r²SCAN+rVV10 run on (10-10)-oriented C14 HfFe2 surface (P63/mmc), t_film = 4.2 Å (remark: doubtful: it includes the strain energy of another functional's geometry) finished: surface energy = 2.76 J/m²
HSE06 run on Au3In2Sn (P21/m), (010) surface, 3.8 Å film (remark: doubtful) finished: density of states within about 0.2 eV of the Fermi level = 0.417 states/eV per atom
r²SCAN+rVV10 run on rhombohedral KNbO3, Pb replacing Nb (Pb_Nb), on 1 of 7 sublattice sites finished: substitution energy = 9.10 eV
r2SCAN run on Ru4Ir5Co3 (P3m1), Cu replacing Ru (Cu_Ru) (site 1 of 4), 8.33% Cu doping finished: density of states within about 0.4 eV of the Fermi level = 0.946 states/eV per atom, spin polarisation near the Fermi level = -0.81 %, net spin moment of the cell = 17.1 μB, largest spin moment on one atom = 1.879 μB
HSE03 run on Cs2ThI6 (Fm-3m), (111) surface, 20.6 Å film finished: ionization energy = 6.42 eV
HISS run on (010)-oriented HfTi7N4 surface (Imm2), t_film = 6.9 Å finished: density of states within about 0.2 eV of the Fermi level = 0.344 states/eV per atom
r²SCAN+D3(BJ) run on HfSTe (P2/m), nanosheet, 1L nanosheet finished: mean distance to the nearest neighbour = 2.654 Å, height between the outermost atoms = 3.755 Å, lattice constant a = 3.776 Å, lattice constant b = 6.548 Å
LDA run on Li7TaO6 (R3), Zn replacing Li (Zn_Li) (site 2 of 3), on 1 of 14 sublattice sites (remark: doubtful: it includes the strain energy of another functional's geometry) finished: substitution energy = 4.12 eV
LDA run on Hg2Mg2Zn2SSe5 (Cm) (remark: doubtful: it includes the strain energy of another functional's geometry) finished: energy of mixing from Hg2Zn4SSe5 and Hg2Mg4SSe5 in the Cm structure = 5.632 meV/atom
PBEsol run on LaAu10Ag2 (P-1), neutral vacancy on the Ag sublattice (V_Ag) (site 2 of 2), 26 atoms per supercell finished: density of states within about 0.4 eV of the Fermi level = 0.292 states/eV per atom
r²SCAN+SOC run on Nb4Mo3Rh (Pmmm), Sc replacing Nb (Sc_Nb) (next to 4 Mo and 4 Rh), on 1 of 16 sublattice sites finished: density of states within about 0.4 eV of the Fermi level = 0.629 states/eV per atom
r2SCAN run on Ta4V2C3 (P3m1), neutral Ta self-interstitial (Ta_i), 36 atoms per supercell finished: density of states within about 0.4 eV of the Fermi level = 0.429 states/eV per atom
PBEsol run on In8SeS3 (Cm) finished: volume = 24.4 Å³ per atom
PET-OMAD-S (machine-learned potential) run on Cu3Au2Sn (C2) finished: formation energy = -0.02 eV per atom
HISS run on CsBH4, (001) film, about 14 Å thick (on the ordered crystal's own axes), with Cl for the outermost H finished: ionization energy = 5.72 eV
mBEEF run on BaSi2 (Pnma), Be substituting for Si (site 3 of 3), 1 in 16 (remark: doubtful: it includes the strain energy of another functional's geometry) finished: substitution energy = 1.98 eV
GAM run on Ca2Zn3Ga4Si (P-4m2), neutral vacancy on the Zn sublattice (V_Zn) (5-fold site), 30-atom cell, chemical potentials of the pure elements (remark: doubtful: it includes the strain energy of another functional's geometry) finished: formation energy = 0.10 eV
HSEsol run on Y5PdIn4 (P4/mmm), (101) surface, 10.3 Å film (remark: doubtful: it includes the strain energy of another functional's geometry) finished: surface energy = 1.25 J/m²
PBEsol run on Ca2Au3Ag (Fmmm) finished: formation energy = -0.57 eV per atom
r2SCAN run on (111)-oriented UN2 surface (Fm-3m), t_film = 12.1 Å finished: electron affinity = 4.67 eV
PBEsol run on CaMnRuP2 (F222) finished: lattice constant a = 5.596 Å, lattice constant b = 5.597 Å, lattice constant c = 9.623 Å, density = 5.687 g/cm³, mean distance to the nearest neighbour = 2.435 Å, mean distance from Mn to its 4 nearest neighbours = 2.275 Å
r²SCAN+SOC run on (11-20)-oriented KIrSe2 surface (R-3m), t_film = 9.7 Å (remark: doubtful: it includes the strain energy of another functional's geometry) finished: surface energy = 0.81 J/m²
LDA run on Mg2In6Ga (Immm) (remark: doubtful: it includes the strain energy of another functional's geometry) finished: energy of mixing from Mg8Ga and In8Ga in the I4/mmm structure = -51.90 meV/atom
HSEsol run on Y5Ag (P4/mmm), (110) surface, 7.5 Å film finished: calculated band gap = 0.00 eV
LDA run on ZrO2I2 (P-1) finished: hole mass (harmonic mean over directions) = 0.907 m_e
PBEsol run on (110)-oriented WPt2Cu surface (P4/mmm), t_film = 7.8 Å finished: density of states within about 0.2 eV of the Fermi level = 0.693 states/eV per atom
PBEsol run on Mg4AgGa5 (P4/mmm) finished: formation energy = -0.12 eV per atom
PET-OMat-S (machine-learned potential) run on (100)-oriented La5Se4S surface (I4/mmm), t_film = 4.2 Å finished: surface energy = 0.85 J/m²
PET-OMat-S (machine-learned potential) run on TaNbCu3Al3 (P4mm), Co replacing Cu (Co_Cu) (next to 2 Al, 6 Cu, 2 Nb and 2 Ta), on 1 of 12 sublattice sites finished: substitution energy = -0.32 eV
PBEsol run on NiAgSe3, film, in (010) orientation,, slab thickness of about 12 Å, surface indexed in the ordered cell finished: calculated band gap = 0.00 eV
r2SCAN run on Y4In3GaAl8 (I4/mmm) finished: density = 5.013 g/cm³, mean distance to the nearest neighbour = 3.018 Å, lattice constant a = 8.707 Å, lattice constant c = 8.612 Å, mean distance from Ga to its 12 nearest neighbours = 3.022 Å, mean distance from In to its 12 nearest neighbours = 3.083 Å
vdW-DF2 run on (10-10)-oriented Sr2Au3Al6 surface (P-62m), t_film = 13.7 Å (remark: doubtful) finished: density of states within about 0.2 eV of the Fermi level = 0.465 states/eV per atom